First-principles data

r²SCAN run on Mg2Zn2SiGeS8 in C2/m, Sb substituting for Ge, 1 in 4 (remark: doubtful: the moment doesn't fit the electron count, so bands are partly filled on this k-mesh) finished: total spin magnetic moment of the cell = 0.750 μ_B, max. atomic spin moment ms = 0.102 μ_B
GGA-PBEsol run on AlVC2 in P63mc, N substituting for C (next to 1 Al and 3 V), 6.25% N (remark: doubtful) finished: total spin magnetic moment of the cell = 0.250 μ_B, max. atomic spin moment ms = 0.066 μ_B
GGA-PBEsol run on cotunnite-type SrH2 in Pnma, La substituting for Sr, 1 in 8 (remark: doubtful) finished: total spin magnetic moment of the cell = 0.264 μ_B, max. atomic spin moment ms = 0.041 μ_B
GGA-PBE run on InAlSb2 in R3m, neutral Sb vacancy (next to 1 Al and 3 In), 28-atom cell (remark: doubtful) finished: total spin magnetic moment of the cell = 0.010 μ_B, max. atomic spin moment ms = 0.002 μ_B
GGA-PBEsol run on CFTS in Fmm2, orthorhombic, tin-site aluminum, 1 in 4 (remark: doubtful) finished: total spin magnetic moment of the cell = 0.188 μ_B, max. atomic spin moment ms = 2.937 μ_B
GGA-PBE run on aluminum nitride, neutral vacancy on the aluminum sublattice in a sheet, 32-atom cell finished: total spin magnetic moment of the cell = 3 μ_B
GGA-PBE run on YScInN3 in Pmmm, neutral In vacancy (site 2 of 2), 24-atom cell (remark: doubtful: the moment doesn't fit the electron count, so bands are partly filled on this k-mesh) finished: total spin magnetic moment of the cell = 2.819 μ_B, max. atomic spin moment ms = 0.374 μ_B
PBE+D3(BJ) run on beta-CdH₂O₂, neutral vacancy on the hydrogen sublattice, 30-atom cell finished: total spin magnetic moment of the cell = 0.998 μ_B, max. atomic spin moment ms = 0.523 μ_B
WC run on Cu2O in Pn-3m, Hg substituting for Cu, 1 in 16 (remark: doubtful) finished: total spin magnetic moment of the cell = 0.004 μ_B, max. atomic spin moment ms = 0.001 μ_B
DFT-LDA run on GeO₄Sn in I-4m2, tetragonal, tin-site bismuth, 1 in 5 (remark: doubtful: the moment doesn't fit the electron count, so bands are partly filled on this k-mesh) finished: total spin magnetic moment of the cell = 0.590 μ_B, max. atomic spin moment ms = 0.175 μ_B
GGA-PBE run on GaInN₂ in Pmc2₁, orthorhombic, neutral vacancy on the gallium sublattice, 32-atom cell finished: total spin magnetic moment of the cell = 3 μ_B, max. atomic spin moment ms = 0.485 μ_B
DFT-LDA run on La₅LuO₉ in Cm, monoclinic, oxygen-site nitrogen (site 2 of 9), 5.56% N finished: total spin magnetic moment of the cell = 1 μ_B, max. atomic spin moment ms = 0.249 μ_B
GGA-PBEsol run on BiLi₂NbO₆ in R3, rhombohedral, neutral lithium antisite on the niobium site, 40-atom cell finished: total spin magnetic moment of the cell = 3.999 μ_B, max. atomic spin moment ms = 0.566 μ_B
GGA-PBE run on AlInN₆Sc₄ in C2, monoclinic, nitrogen-site silicon (site 1 of 3), 1 in 24 finished: total spin magnetic moment of the cell = 0.999 μ_B, max. atomic spin moment ms = 0.174 μ_B
GGA-PBE run on silver diphosphide in P2₁/c, monoclinic, neutral vacancy on the phosphorus sublattice (5-fold site), 24-atom cell (remark: doubtful: the moment doesn't fit the electron count, so bands are partly filled on this k-mesh) finished: total spin magnetic moment of the cell = 0.587 μ_B, max. atomic spin moment ms = 0.069 μ_B
mBJ run on InN₂Sc in R-3m, rhombohedral, neutral vacancy on the scandium sublattice, 28-atom cell (remark: doubtful) finished: total spin magnetic moment of the cell = 3 μ_B